Simulation summary

[PBE0-D3(BJ)/SMD//B3LYP-D4] aqueous-phase Si–N bond scission by HF + H3O⁺ in the SiCN model cluster Si(CH2SiH3)(OH)2-NHSiH3, 3 extra explicit H2O, [preassociated etchant] = 1 M, associative mechanism (remark: this method missed its lab check): Gibbs energy of the reactant complex relative to the separated reactants (25 °C) = 12.7 kJ/mol, Gibbs energy of the first transition state relative to the separated reactants (Si-F forms, 25 °C) = 28.0 kJ/mol, Gibbs energy of the intermediate relative to the separated reactants (adduct, 25 °C) = -6.9 kJ/mol, Gibbs energy of the second transition state relative to the separated reactants (Si-N breaks, 25 °C) = 0.2 kJ/mol, Gibbs energy of the product complex relative to the separated reactants (25 °C) = -68.1 kJ/mol
[r²SCAN] amorphous InGaZnO4 (cooled at 3 K/ps), O atom (bonded to 1 Ga and 3 Zn; 3.62 Å from the defect) at an O vacancy (charge 0; the missing O was bonded to 3 In and 1 Zn; nearest metals Zn at 1.7 Å, In at 1.8 Å, In at 2.6 Å, In at 3.1 Å and In at 3.3 Å) (remark: such values missed their lab check; a learned potential made the glass; the sign means little, as η is near 1): quadrupole coupling C_Q of ¹⁷O = 2.76 MHz, field-gradient asymmetry η = 0.96
[LAK on r2SCAN geometries] amorphous In-Ga-Zn-O (In:Ga:Zn = 4:2:3), Ga atom (bonded to 4 O and 1 H; to 4 O without the defect; 1.87 Å from the defect) at an O vacancy holding two H (charge 0; as two H on metals; the missing O was bonded to 3 In and 1 Zn; nearest metals Zn at 2.1 Å, In at 2.2 Å, In at 2.3 Å, In at 2.5 Å and Zn at 3.1 Å) (remark: such values missed their lab check; a learned potential made the glass): quadrupole coupling C_Q of ⁷¹Ga = -7.2 MHz
[ωB97X-D3(BJ)] gaseous TaCl5(PH3)⁻, doublet, anion of: pentachloro(phosphine)tantalum: highest Hirshfeld spin population on one Cl atom = 0.07, Hirshfeld spin population on the phosphine ligand = 0.06
[PBEsol + transition-state theory with r2SCAN vibrations] the Sc adatom on Al-terminated L12 Al3Sc(210), ideal cut, lowest-energy termination (remark: the same calculation in r2SCAN missed its lab check on pure metals' adatoms; a lower path may exist; uses lower magnetic states in which it wasn't relaxed; this ideal face wouldn't be stable in equilibrium): log10 of the defect's own diffusion coefficient in cm²/s at 300 °C (across [001]) = -19.8
[DD-r2SCAN] 4H-silicon carbide, carbon vacancy defect complexed with an arsenic-on-silicon substitution, hk pair with h on the Si sublattice and k on the C sublattice, net magnetic moment 1 μB when the charge is 0 and 0 μB when it is -1 (remark: such values missed their lab check): vertical emission energy if radiative (electron capture at charge 0) = 0.33 eV, vertical photoionization energy (electron release from charge -1) = 1.48 eV, vertical emission energy if radiative (hole capture at charge -1) = 2.02 eV, vertical photoionization energy (hole release from charge 0) = 3.17 eV
[RPBE] B at the Σ19 (116)[1-10] symmetric tilt grain boundary in bcc Mo, one solute atom per 0.61 nm² (remark: the same calculation in r2SCAN missed its lab check): segregation energy from an interstitial site in bulk Mo (negative if bound) (most stable site) = -3.10 eV
[rev-vdW-DF2] CH3NCH2 adsorbed on Co/Si-terminated CoSi(100) (remark: this method missed its lab check on binding energies): harmonic free energy of adsorption at 10 Pa (200 °C) = -0.48 eV, harmonic free energy of adsorption at 10 Pa (300 °C) = -0.20 eV, harmonic free energy of adsorption at 10 Pa (400 °C) = 0.07 eV
[PBEsol on HSE06 geometries] MgO (magnesium oxide), carbon-on-oxygen substitution, charge -1, spin 1/2, about D3d symmetry, nucleus: O with 6 Mg at 2.07 to 2.17 Å, 3.02 Å from the atom with the most spin, mean of 6 alike: isotropic ¹⁷O hyperfine coupling a = -11.9 MHz, axial ¹⁷O hyperfine coupling b (A∥ = a + 2b) = -4.36 MHz, quadrupole coupling eQVzz/h of ¹⁷O = 0.20 MHz, net spin on the atom (in its Voronoi cell) = 0.027 electrons
[PBEsol ΔSCF on r2SCAN+rVV10 geometries] clean Al(111), N atom (in C2H6N; bonded to 2 C, and to Al of the surface) of the adsorbed product of the step Hf(NMe2)4 → Hf(NMe2)3* + NMe2*, surface coverage 0.91 nm⁻² (remark: not checked against measurements; the product may have lower forms): core-level N 1s binding-energy shift (relative to N bonded to 2 C and Hf in gaseous Hf(NMe2)4, after adding the adsorbate-free surface's work function) = -1.21 eV
[scalar-relativistic r2SCAN] an isolated pair of neutral Li and Ge atoms, lowest electronic state found, the interaction energy over the bare nuclei's repulsion (remark: not checked against measurements): screening function (0.07 Å apart) = 0.589, screening function (0.1 Å apart) = 0.492, screening function (0.125 Å apart) = 0.429, screening function (0.15 Å apart) = 0.374, screening function (0.2 Å apart) = 0.285, screening function (0.25 Å apart) = 0.219
[dielectric-dependent r2SCAN hybrid on r2SCAN geometries] Si (silicon) (Fd-3m, No. 227), undissociated screw dislocation with interstitial O at its core,, Burgers vector 1/2⟨110⟩, line along ⟨110⟩, core structure: glide set, reconstructed with a double period, one defect per 15.4 Å of line (remark: the same calculation in r2SCAN missed its lab check; the clean core has a lower form, which was corrected for): binding energy to the dislocation (positive if they attract, charge 0) = 1.38 eV
[HSE] GaN (gallium nitride), nitrogen vacancy defect complexed with a scandium-on-gallium substitution, total magnetization (μB): 0 for q = +1, 1 for q = 0 (remark: such values missed their lab check): relaxation energy (charge +1, from the geometry of charge 0) = 0.65 eV, Huang Rhys factor (charge +1, from the geometry of charge 0) = 20, effective phonon energy (charge +1, along the +1/0 configuration coordinate) = 28 meV, relaxation energy (charge 0, from the geometry of charge +1) = 0.64 eV, Huang Rhys factor (charge 0, from the geometry of charge +1) = 19, effective phonon energy (charge 0, along the +1/0 configuration coordinate) = 29 meV
[r²SCAN] amorphous In-Ga-Zn-O (In:Ga:Zn = 1:3:2), O atom (bonded to 1 In and 2 Zn; 2.74 Å from the defect) at an O vacancy holding one H (charge -1; as H on metal; the missing O was bonded to 1 In and 2 Ga; nearest metals Ga at 1.5 Å, Ga at 1.7 Å, In at 2.7 Å, Zn at 3.1 Å and In at 3.5 Å) (remark: not checked against measurements; a learned potential made the glass; metals trap two of the electrons, and in HSE06 such forms are almost never as stable as charge +1; without the cell's charged background, about 0.2 eV higher per unit of positive charge; with the core hole its sign may differ): initial-state O 1s binding-energy shift (relative to its element's mean in the defect-free film) = -0.97 eV, initial-state O 1s binding-energy shift (relative to the same atom without the defect) = -0.36 eV
[HSE06 on r2SCAN geometries] amorphous In-Ga-Zn-O (In:Ga:Zn = 10:1:1), In atom (bonded to 6 O; 3.64 Å from the defect) at interstitial H (charge -1; as H on metal; nearest metals In at 1.9 Å, In at 2.2 Å, In at 2.6 Å, In at 3.2 Å and In at 3.3 Å) (remark: such values missed their lab check, which had only other elements; a learned potential made the glass; usually not the lowest form at this charge): quadrupole coupling C_Q of ¹¹⁵In = 291 MHz
[optB88-vdW//rev-vdW-DF2] iodine transfer to the surface (SiI4* → SiI3* + I*) on tetragonal MoSi2(112) with Si termination and an initial Si adatom density of 7.3 nm⁻², lateral cell area: 1.24 nm² (remark: the same calculation in rev-vdW-DF2 missed its lab check on clean surfaces' barriers; the search may have missed a lower arrangement of the layer): activation barrier from the adsorbed reactant = 0.35 eV, energy of the transition state relative to the gas-phase reactant = -0.67 eV